First-principles data

According to PBEsol, a (10-10) slab of FeCo3Ni8 (P-31m) (7.4 Å thick film) has a magnetic moment per atom of 1.10 μ_B/atom. According to r2SCAN, a (001) slab of AmP (Fm-3m) (11.3 Å thick film) has a magnetic moment per atom of 3.00 μ_B/atom. At the TM level, Cs2CuMnI5Cl (Fmm2) shows a magnetic moment per atom of 0.40 μ_B/atom. According to HSE06, a (100) slab of RbCrI3 (C2/m) (13.6 Å thick film) has a magnetic moment per atom of 0.80 μ_B/atom. At the SOGGA level, the (100) surface of MnFe2Ni3 (C2/m) (11.1 Å film) shows a magnetic moment per atom of 1.82 μ_B/atom. According to PBEsol, Fe5Pt4 (I4/mmm) has a magnetic moment per atom of 1.67 μ_B/atom. According to BEEF-vdW, the (100) surface of LaFeSi2 (Cmcm) (8.2 Å film) has a magnetic moment per atom of 0.50 μ_B/atom. At the N12 level, BaCoTaO5 (C2/c) shows a magnetic moment per atom of 0.50 μ_B/atom.